Formula & Symmetry & Functional & Result \\
\hline
V4Mn2Fe3 intermetallic & P-3m1 & DFT (r2SCAN) & interband part of Im ε(ω) at a photon energy of 3 eV 22; interband part of Im ε(ω) at a photon energy of 5 eV 9.1 \\
Y2Pd3Ga4Al intermetallic & P-4m2 & DFT (r2SCAN) & interband part of Im ε(ω) at a photon energy of 3 eV 9.2; interband part of Im ε(ω) at a photon energy of 5 eV 7.5 \\
RhAg2Zn3 & Cmmm & DFT (r2SCAN) & interband part of Im ε(ω) at a photon energy of 0.5 eV 82; interband part of Im ε(ω) at a photon energy of 0.75 eV 39; interband part of Im ε(ω) at a photon energy of 1 eV 27; interband part of Im ε(ω) at a photon energy of 1.25 eV 20; interband part of Im ε(ω) at a photon energy of 1.5 eV 15; interband part of Im ε(ω) at a photon energy of 2 eV 10 \\
Sr2Pd4Bi3As (strontium palladium bismuth arsenide) & P-4m2 & DFT (r2SCAN) & interband part of Im ε(ω) at a photon energy of 0.5 eV 81; interband part of Im ε(ω) at a photon energy of 0.75 eV 51; interband part of Im ε(ω) at a photon energy of 1 eV 37; interband part of Im ε(ω) at a photon energy of 1.25 eV 21; interband part of Im ε(ω) at a photon energy of 1.5 eV 15; interband part of Im ε(ω) at a photon energy of 2 eV 7.7 \\
BaAlBi2 intermetallic & P4/nmm & r2SCAN+rVV10 & interband part of Im ε(ω) at a photon energy of 3 eV 12; interband part of Im ε(ω) at a photon energy of 5 eV 7.2 \\
Sr2AgSi (strontium silver silicide) & P21/m & DFT (r2SCAN) & interband part of Im ε(ω) at a photon energy of 3 eV 8.9; interband part of Im ε(ω) at a photon energy of 5 eV 4.5 \\
CaMg2Ga6 & Immm & DFT (r2SCAN) & interband part of Im ε(ω) at a photon energy of 3 eV 22; interband part of Im ε(ω) at a photon energy of 5 eV 4.7 \\
Ba3Ca2As4 & C2/m & r2SCAN+rVV10 & interband part of Im ε(ω) at a photon energy of 0.5 eV 1.5; interband part of Im ε(ω) at a photon energy of 0.75 eV 0.66; interband part of Im ε(ω) at a photon energy of 1 eV 0.84; interband part of Im ε(ω) at a photon energy of 1.25 eV 0.84; interband part of Im ε(ω) at a photon energy of 1.5 eV 0.75; interband part of Im ε(ω) at a photon energy of 2 eV 3.4 \\
Mo2N (molybdenum nitride) & Pmmn & DFT (r2SCAN) & interband part of Im ε(ω) at a photon energy of 3 eV 25; interband part of Im ε(ω) at a photon energy of 5 eV 15 \\
Y3Ag4Al2 intermetallic & C2/m & DFT (r2SCAN) & interband part of Im ε(ω) at a photon energy of 3 eV 6.4; interband part of Im ε(ω) at a photon energy of 5 eV 7.1 \\
Pt2TiSi (platinum titanium silicide) & Cmcm & DFT (r2SCAN) & interband part of Im ε(ω) at a photon energy of 3 eV 17; interband part of Im ε(ω) at a photon energy of 5 eV 9.4 \\
Zr2Pd2Ag & P4/mbm & DFT (r2SCAN) & interband part of Im ε(ω) at a photon energy of 0.5 eV 65; interband part of Im ε(ω) at a photon energy of 0.75 eV 50; interband part of Im ε(ω) at a photon energy of 1 eV 29; interband part of Im ε(ω) at a photon energy of 1.25 eV 26; interband part of Im ε(ω) at a photon energy of 1.5 eV 18; interband part of Im ε(ω) at a photon energy of 2 eV 16 \\
La3RuCu & C2/m & DFT (r2SCAN) & interband part of Im ε(ω) at a photon energy of 0.5 eV 71; interband part of Im ε(ω) at a photon energy of 0.75 eV 51; interband part of Im ε(ω) at a photon energy of 1 eV 42; interband part of Im ε(ω) at a photon energy of 1.25 eV 38; interband part of Im ε(ω) at a photon energy of 1.5 eV 31; interband part of Im ε(ω) at a photon energy of 2 eV 24 \\
Ba2MgPt3Sb4 & P-4m2 & r2SCAN+rVV10 & interband part of Im ε(ω) at a photon energy of 0.5 eV 43; interband part of Im ε(ω) at a photon energy of 0.75 eV 35; interband part of Im ε(ω) at a photon energy of 1 eV 22; interband part of Im ε(ω) at a photon energy of 1.25 eV 16; interband part of Im ε(ω) at a photon energy of 1.5 eV 11; interband part of Im ε(ω) at a photon energy of 2 eV 9.0 \\
Ag3Au2In & C2/c & DFT (r2SCAN) & interband part of Im ε(ω) at a photon energy of 3 eV 7.4; interband part of Im ε(ω) at a photon energy of 5 eV 3.4 \\
Y6BSe5 & C2/m & DFT (r2SCAN) & interband part of Im ε(ω) at a photon energy of 3 eV 3.9; interband part of Im ε(ω) at a photon energy of 5 eV 7.9 \\